Computed values

LaPtGe3 in I4mm, under uniaxial strain of +3% in the [001] direction, other dimensions fixed
functional: r2SCAN meta-GGA
average nearest-neighbor distance ⟨dNN⟩: 2.665 angstrom
shortest center-to-vertex distance in the Ge coordination polyhedron: 2.501 angstrom
largest Ge–ligand distance in the first coordination shell: 2.716 angstrom

Hg4SSe2Te in Pmm2, lattice parameters set to Cd4SSe2Te values
functional: r2SCAN meta-GGA
average nearest-neighbor distance ⟨dNN⟩: 2.649 angstrom
avg. NN distance at the Hg site (4 neighbors): 2.676 angstrom

ZnGa2SnN4 in I-42m, lattice parameters set to ZnGa2GeN4 values
functional: r2SCAN meta-GGA
average nearest-neighbor distance ⟨dNN⟩: 1.926 angstrom
avg. NN distance at the Sn site (4 neighbors): 2.011 angstrom

ScZrAl4 in F-43m, lattice parameters set to ScZrGa4 values
functional: r2SCAN meta-GGA
average nearest-neighbor distance ⟨dNN⟩: 2.776 angstrom
avg. NN distance at the Al site (6 neighbors): 2.626 angstrom

ZrCoNiZn in F-43m, +1% uniaxial strain along [111], other dimensions held
functional: r2SCAN meta-GGA
average nearest-neighbor distance ⟨dNN⟩: 2.607 angstrom
shortest center-to-vertex distance in the Zn coordination polyhedron: 2.606 angstrom
largest Zn–ligand distance in the first coordination shell: 2.639 angstrom

SrAl2Zn2Ga2 in R-3m, lattice parameters set to SrMg2Zn2Ga2 values
functional: r2SCAN meta-GGA
average nearest-neighbor distance ⟨dNN⟩: 2.744 angstrom
avg. NN distance at the Al site (10 neighbors): 2.815 angstrom

Ru6Ge2Si in P-6, on the lattice of Pd6Ge2Si
functional: DFT (PBEsol)
average nearest-neighbor distance ⟨dNN⟩: 2.412 angstrom
average distance from the Ru site to its first coordination shell: 2.685 angstrom

AgBi3S6 in P-1, under uniaxial strain of +1.6% in the [010] direction, other dimensions fixed
functional: r2SCAN meta-GGA
average nearest-neighbor distance ⟨dNN⟩: 2.595 angstrom
shortest center-to-vertex distance in the S coordination polyhedron: 2.420 angstrom
largest S–ligand distance in the first coordination shell: 3.079 angstrom

AlTaO4 in Cmmm, lattice parameters set to GaTaO4 values
functional: DFT (PBEsol)
average nearest-neighbor distance ⟨dNN⟩: 1.980 angstrom
avg. NN distance at the Al site (6 neighbors): 1.981 angstrom

La2CuAu in R-3m, lattice parameters set to La2PtAu values
functional: r2SCAN meta-GGA
average nearest-neighbor distance ⟨dNN⟩: 3.042 angstrom
avg. NN distance at the Cu site (6 neighbors): 3.023 angstrom

zinc-blende InP, under +1.2% shear between [110] and [001]
functional: r2SCAN meta-GGA
average nearest-neighbor distance ⟨dNN⟩: 2.552 angstrom
shortest center-to-vertex distance in the P coordination polyhedron: 2.552 angstrom
largest P–ligand distance in the first coordination shell: 2.562 angstrom

Ba2HfSe4 in I4/mmm, +1.5% biaxial strain in the (001) plane, other dimensions held
functional: HSE06 hybrid DFT
average nearest-neighbor distance ⟨dNN⟩: 2.805 angstrom
shortest center-to-vertex distance in the Se coordination polyhedron: 2.622 angstrom
largest Se–ligand distance in the first coordination shell: 2.675 angstrom